Computed values

## orthorhombic ZrTa3Si2 in Pmc2_1, neutral tantalum monovacancy (next to 4 Si, 7 Ta and 4 Zr), 24-atom supercell
DFT (PBE) results
mean outward shift of the defect site's first shell of neighbours: -0.001 Å
largest shift of a host atom: 0.124 Å

## fluorite CaF2 (111), 6.2 Å thick
r2SCAN meta-GGA results
ionization energy: 8.47 eV
expt.: CaF2 (Fm-3m): ionisation energy = 11.96 eV (printed as work function, counted from valence band top)

## monoclinic TiVO4 in Pc
DFT (PBE) results
density of states within about 0.4 eV of the Fermi level: 0.360 states/eV per atom
spin polarisation near the Fermi level: 87.85 %
largest spin moment on one atom: 0.942 μB

## monoclinic NbWSi4 (100) in C2/m, 12.1 Å thick
DFT (PBE) results
surface energy: 2.07 J/m²

## orthorhombic CuSO4 in Cmcm
PBE+U results
largest spin moment on one atom: 0.767 μB
expt.: CuSO4 (Pnma): ordered moment = 0.83 μB (for Cu, 4.2 K)

## monoclinic Ge3TiO8 in C2/m, bismuth incorporated on the germanium sublattice (site 1 of 2), doped with 16.7% bismuth
r2SCAN meta-GGA results
theoretical gap between filled and empty levels: 0.000 eV

## 3R-NbS2 in R3m, sheet, 1L
PBE+D3(BJ) results
formation energy: -1.08 eV per atom

## monoclinic ordered W0.5Mo0.5S1.5Se0.5 in Cm, sheet, 2-layer-thick film
r2SCAN meta-GGA results
remark: doubtful
electron affinity: 3.75 eV